Simulation summary

Compound	Case	Functional	Remark	Result
Σ53 (950)[001] symmetric tilt grain boundary in fcc Cu	-	r²SCAN + Landauer transport	this method missed its lab check	resistance-area product 0.138 fΩ m²; average probability of electron reflection 13.8 %; area-normalised Landauer conductance, G/A 1.000 ×10¹⁵ S/m²
C54 TiSi2(001) / 3 atomic planes of N-terminated rock-salt TiN(111) / bcc Mo(110) junction	bottom layer first, surface-cell ratio 7:18:20, strain ≤ 3.1%, close-packed rows twisted 15° at the lower interface and 0° at the upper, axes ordered a < b < c	LAK + Landauer transport	the same calculation in r2SCAN missed its lab check on sharp joins of pure metals; an idealized interface; may not be converged	resistance-area product 3.83 fΩ m²; average electron backscattering probability at the interface for incidence from the lower TiSi2 63.4 %; mean electron reflection probability for incidence from the upper Mo 82.9 %; area-normalised Landauer conductance, G/A 0.1908 ×10¹⁵ S/m²
Σ83 (735)[11-2] symmetric tilt grain boundary in fluorite NiSi2	-	r²SCAN + Landauer transport	this method missed its lab check on pure metals' clean boundaries	resistance-area product 2.77 fΩ m²; average probability of electron reflection 60.8 %; area-normalised Landauer conductance, G/A 0.2195 ×10¹⁵ S/m²
Σ75 (7-51)[11-2] symmetric tilt grain boundary in bcc W	-	PBEsol + spin-orbit coupling + Landauer transport	the same calculation in r2SCAN missed its lab check	resistance-area product 1.31 fΩ m²; average probability of electron reflection 50.3 %; area-normalised Landauer conductance, G/A 0.3830 ×10¹⁵ S/m²
asymmetric 48.2° grain boundary (5 -7 1)/(-1 -1 1) (Σ15) in bcc Mo	-	PBEsol + Landauer transport	the same calculation in r2SCAN missed its lab check	resistance-area product 0.936 fΩ m²; average reflection probability R for electrons incident from the (5 -7 1) grain 53.2 %; average reflection probability R for electrons incident from the (-1 -1 1) grain 54.1 %; area-normalised Landauer conductance, G/A 0.5734 ×10¹⁵ S/m²
Σ79 (11 1 6)[11-2] symmetric tilt grain boundary in bcc Ta	-	PBEsol + spin-orbit coupling + Landauer transport	the same calculation in r2SCAN missed its lab check	resistance-area product 0.779 fΩ m²; average probability of electron reflection 58.1 %; area-normalised Landauer conductance, G/A 0.7448 ×10¹⁵ S/m²
Σ57 (871)[-111] symmetric tilt grain boundary in fcc Al	-	r²SCAN + Landauer transport	this method missed its lab check; may depend on the cell's size	resistance-area product 0.238 fΩ m²; average probability of electron reflection 24.6 %; area-normalised Landauer conductance, G/A 1.033 ×10¹⁵ S/m²
fcc Ir(111) / one sheet of graphene / fcc Ir(111) junction	listed from the bottom up, matched at 13:16:13 surface cells, strained by up to 0.2%, each crystal's close-packed rows turned from the last one's by 14° then 14°, the two leads aligned, taking the sheet's zigzag rows	PBEsol + spin-orbit coupling + Landauer transport	the same calculation in r2SCAN missed its lab check on sharp joins of pure metals; an idealized interface; a layer is distorted or partly rebuilt; a lower structure may exist	resistance-area product 2.10 fΩ m²; average probability of electron reflection 79.2 %; area-normalised Landauer conductance, G/A 0.3778 ×10¹⁵ S/m²